DFT results

lutetium copper magnesium sulfide (LuCuMg<sub>3</sub>S<sub>5</sub>) (space group #63) | r²SCAN | D<sub>calc</sub>: 4.35 g/cm3 | energy relative to the most stable decomposition products: 64 meV/atom | cohesive energy (E<sub>coh</sub>): 4.38 eV/atom
Ge9O17 (space group P21) | r²SCAN | D<sub>calc</sub>: 6.03 g/cm3 | energy relative to the most stable decomposition products: 40 meV/atom | cohesive energy (E<sub>coh</sub>): 4.94 eV/atom
ordered Ge<sub>0.5</sub>Si<sub>2.5</sub>N<sub>4</sub> (space group #2) | r²SCAN | D<sub>calc</sub>: 3.60 g/cm3 | energy relative to the most stable decomposition products: 3 meV/atom | cohesive energy (E<sub>coh</sub>): 5.76 eV/atom
Ba13LaAcSn13O42 (space group P1) | B3LYP | D<sub>calc</sub>: 6.98 g/cm3 | energy relative to the most stable decomposition products: 14 meV/atom
intermetallic K<sub>2</sub>Na<sub>12</sub>Li (space group #136) | r²SCAN | D<sub>calc</sub>: 0.98 g/cm3 | cohesive energy (E<sub>coh</sub>): 1.05 eV/atom | density of states at the Fermi level: 0.491 per eV per atom
SrCaO<sub>4</sub>H<sub>2</sub> (space group #10) | r²SCAN | D<sub>calc</sub>: 3.17 g/cm3 | energy relative to the most stable decomposition products: 27 meV/atom | cohesive energy (E<sub>coh</sub>): 4.51 eV/atom
Th2ZrO6 (space group P-3m1) | r²SCAN | D<sub>calc</sub>: 8.94 g/cm3 | energy relative to the most stable decomposition products: 80 meV/atom | cohesive energy (E<sub>coh</sub>): 7.81 eV/atom
Be<sub>3</sub>MgPo<sub>2</sub>Te<sub>2</sub> (space group #115) | r2SCAN+rVV10 | D<sub>calc</sub>: 5.74 g/cm3 | energy relative to the most stable decomposition products: 43 meV/atom | cohesive energy (E<sub>coh</sub>): 3.32 eV/atom